Calculated properties

PBEsol gives KCdCl2Br (space group P4/mmm, No. 123) a volume per atom of 28.9 Å3/atom.
HSE06 gives AgY2AsTe2 (space group I-4m2) a CBM effective mass of 1.06 m₀.
HSE06 gives Zn4GeSe5 (space group I4) a formation enthalpy of -0.53 eV/atom.
HSE06 predicts that LaOsSi3 (space group I4mm, No. 107) (under biaxial strain of -3% in the (001) plane) (remark: without LO-TO splitting) has a highest-frequency Γ mode without LO–TO splitting of 430 cm⁻¹.
PBEsol predicts that Li2CdGeSe2Te2 (space group Fmm2, No. 42) (remark: doubtful) has a hole effective mass (harmonic mean over directions) of 0.688 m₀.
HSE06 gives CrPt5 (space group P-62m) (remark: not the ground state) a min. optical phonon freq. at Γ (imag. as negative) of 41.43 cm⁻¹.
DD-RSH-CAM predicts that AlGa4PAs4 (space group R3m, No. 160) (under 2 GPa) has a computed band-gap energy of 1.90 eV.
PBEsol gives SrPdBr6 (space group R-3, No. 148) a volume per atom of 29.2 Å3/atom.
PBEsol predicts that InAl4PSb4 (space group R3m) has a min. optical phonon freq. at Γ (imag. as negative) of 29.89 cm⁻¹.
r2SCAN predicts that Cs2PbBrCl2I (space group Imm2, No. 44) has a calculated density of 4.017 g cm⁻³, an average distance from each atom to its closest neighbor of 3.135 Å, an a-axis lattice constant of 5.681 Å, a lattice parameter b of 5.909 Å, a c-axis lattice parameter of 18.49 Å and an average Br nearest-neighbor distance of 2.961 Å.
GW (G₀W₀@PBEsol) predicts that CsZnTlF4 (space group I4mm) has a computed band-gap energy of 6.55 eV.
r2SCAN gives HfOsIrAl (space group F-43m, No. 216) a volume per atom of 15.3 Å3/atom.
HSE06 gives Mn2YBiO6 (space group R3, No. 146) (cell parameters taken from Mg2YBiO6) a net magnetic moment μ of 0.80 μ_B/atom.
PET-MAD-S 1.6+D3(BJ) (machine-learned potential) predicts that CdZn4S4Te (space group R3m, No. 160) has a bulk modulus B0 of 66 GPa.
PBEsol predicts that Sc2Hf2O7 (space group Fd-3m, No. 227) has a CBM effective mass of 0.64 m₀.
SevenNet-0 (machine-learned potential) predicts that Ga4GeBi2Se (space group I-42m, No. 121) has a volume per atom of 29.0 Å3/atom.
LDA gives Fe3Ni3SbAs2 (space group P-62m, No. 189) (remark: not the ground state) a net magnetic moment μ of 0.84 μ_B/atom.
PBEsol predicts that Rb4LiH5 (space group R-3m) (remark: doubtful: the cell is unstable against strain in DFT) has an elastic tensor component C11 of 9.66 GPa, an elastic tensor component C12 of 22.53 GPa, an elastic tensor component C13 of 8.01 GPa, an elastic tensor component C33 of 29.03 GPa and an elastic tensor component C44 of 12.19 GPa.
PBEsol gives HgCdSn2Se4 (space group C2/m, No. 12) (remark: doubtful: this method may have relaxed the cell to another structure than the given one; without LO-TO splitting) a highest-frequency Γ mode without LO–TO splitting of 147 cm⁻¹.
HISS gives YCd2SbO6 (space group R3, No. 146) (cell parameters taken from YCd2BiO6) a computed smallest direct gap of 4.299 eV.
PBEsol gives Ti3N2O3 (space group Cmcm) an a-axis lattice constant of 3.808 Å, a lattice parameter b of 9.696 Å, a c-axis lattice parameter of 9.779 Å, a calculated density of 4.040 g cm⁻³ and an average distance from each atom to its closest neighbor of 1.951 Å.
PET-OMat-S (machine-learned potential) predicts that Pd3Cd2 (space group I4/mmm, No. 139) has an elastic tensor component C44 of 68.84 GPa, a Hill-averaged Poisson ratio of 0.355, a longitudinal wave velocity of the polycrystalline aggregate of 4.022 km s⁻¹, a polycrystalline transverse sound velocity of 1.909 km s⁻¹ and a θD^el of 248.2 K.
PET-OMat-S (machine-learned potential) predicts that InGa2P2As (space group I-4m2) has a Hill-averaged shear modulus GH of 36.58 GPa, an E_Hill of 92.28 GPa, an elastic tensor component C11 of 120.9 GPa, an elastic tensor component C12 of 25.03 GPa, an elastic tensor component C13 of 47.30 GPa and an elastic tensor component C33 of 98.44 GPa.
LC-ωPBE predicts that Pb5SnS4Se2 (space group P-3m1, No. 164) (under biaxial strain of +1.2% in the (11-20) plane) has a computed band-gap energy of 4.29 eV.
AM05 predicts that AuInSn (space group P4/nmm, No. 129) has a computed band-gap energy of 0.00 eV.
vdW-DF-cx predicts that CdO (space group Cmc21, No. 36) has a computed band-gap energy of 0.00 eV. In experiments on CdO (phase not stated), the band gap is 0.84 eV (low-temperature data where available).
r2SCAN gives CsRb3Na4Se2Te2 (space group I4mm, No. 107) a formation enthalpy of -1.25 eV/atom.
SevenNet-0 (machine-learned potential) predicts that AgMgBO3 (space group P-1) has a volume per atom of 11.4 Å3/atom.
MS0 gives NbAg2 (space group P6/mmm, No. 191) (under 12 GPa) a volume per atom of 15.8 Å3/atom.
r2SCAN predicts that InAlO3 (space group R3c, No. 161) has a bulk modulus B0 of 190 GPa.
WC predicts that Ag2PbSnCl6 (space group R3, No. 146) has a volume per atom of 27.0 Å3/atom.
rSCAN gives CaNbNO2 (space group P4mm, No. 99) (remark: doubtful) a CBM effective mass of 0.68 m₀.